Simulation summary

compound	system	method	remark	intrinsic activation energy (relative to the adsorbed reactant) [eV]	transition-state energy vs. reactants at infinite separation [eV]	highest overall barrier between any state and a later state, with the desorption step counted [eV]
silanol-terminated alpha-quartz SiO2 (0001) surface, 9.7 OH nm⁻², all geminal	etch step (*O)2Si(OH)2 + HCl(g) + H2O(g) → (*O)2SiCl(OH) + H2O(g) + H2O(g) (HCl replacing OH, with H2O as the proton's relay), 1.44 nm² surface cell	ωB97M-V//r2SCAN+rVV10 with a CCSD(T) cluster correction	r2SCAN+rVV10 missed its lab check on barriers; a higher saddle may lie on the way; the saddle covers only a later part of the step	1.03	0.44	1.11